Calculated properties

## Sb2Ga2S5Se (C2)
B1WC results
calculated minimum direct band gap: 2.304 eV

## C34H28N4 (C2/m), at 1.5 GPa
HSE06+D3(BJ) results
calculated minimum direct band gap: 1.667 eV

## chalcopyrite MgSiP2 (I-42d), -1.5% uniaxial strain along [110]
B1WC results
calculated minimum direct band gap: 2.113 eV
lab value: unstrained MgSiP2 (chalcopyrite, I-42d): band gap = 2.03 eV

## Li3SeH (Pm-3m)
DFT-HSE06 results
calculated minimum direct band gap: 5.101 eV

## HfTiMo2O10 (P-1), +2.4% uniaxial strain along [001]
DFT (LDA) results
calculated minimum direct band gap: 2.240 eV

## B2BaF8 (P-3m1)
MN15-L results
calculated minimum direct band gap: 7.610 eV

## As4BGaIn2 (I-42m)
DFT-HSE06 results
calculated minimum direct band gap: 0.710 eV

## C6H10INO2 (P-1), at 8 GPa
rVV10 results
calculated minimum direct band gap: 3.532 eV

## ordered Zn0.5Mg0.5S0.25Se0.75 (P3m1)
GW (G0W0 from HSE06) results
calculated minimum direct band gap: 3.567 eV

## Be2HgSe3 (Cc)
DFT-HSE06 results
calculated minimum direct band gap: 2.589 eV

## C4H20Cl6Ir2O6 (P-1), at 4 GPa
optB86b-vdW results
calculated minimum direct band gap: 2.136 eV

## Mg2SiO4 (P-3m1), -1.6% biaxial strain in the (0001) plane
DFT-HSE06 results
calculated minimum direct band gap: 6.827 eV
hole conductivity effective mass (directional harmonic mean): 3.537 m0
energy relative to the unstrained structure: 4.539 meV atom⁻¹
average in-plane normal stress (+ tensile, − compressive): -4.194 GPa
lab value: unstrained Mg2SiO4 (forsterite, Pnma): band gap = 8.7 eV (300 K, normal-incidence specular reflectance)

## Al6N2P3As (Cm)
HSE12s results
calculated minimum direct band gap: 1.195 eV

## ordered SnS0.2Se0.6Te0.2 (I4mm)
r2SCANh results
remark: doubtful
calculated minimum direct band gap: 0.454 eV

## Pb3SSe3Zn (Cm)
rSCAN results
calculated minimum direct band gap: 1.487 eV

## AsCl5 (C2/m), at 1.5 GPa
DFT (LDA) results
calculated minimum direct band gap: 0.984 eV

## ScInTa2O8 (P2)
DD-PBE0 results
calculated minimum direct band gap: 5.646 eV

## CuS2Sc5Se6 (R3m), under biaxial strain of -0.5% in the (0001) plane
GLLB-SC results
calculated minimum direct band gap: 2.128 eV

## Pb2TiO4 (I4/mmm), at 12 GPa
LDA+U results
calculated minimum direct band gap: 1.671 eV

## Ag3AsS4 (Pmn21)
r2SCAN50 results
calculated minimum direct band gap: 4.356 eV

## BaCrO4 (I41/a), at 10 GPa
DFT-HSE06 results
calculated minimum direct band gap: 4.169 eV
hole conductivity effective mass (directional harmonic mean): 1.904 m0
lab value: BaCrO4 (Pnma) at ambient pressure: band gap = 2.6 eV

## CaAgTeI (R-3m)
r2SCAN+D3(BJ) results
calculated minimum direct band gap: 2.429 eV

## Cl3OP (Pmn21), at 4.5 GPa
B3LYP results
calculated minimum direct band gap: 6.704 eV
optical transition energy (median): 12.41 eV

## O2RbYb (R-3m)
mBJ results
remark: 4f levels left out
calculated minimum direct band gap: 5.660 eV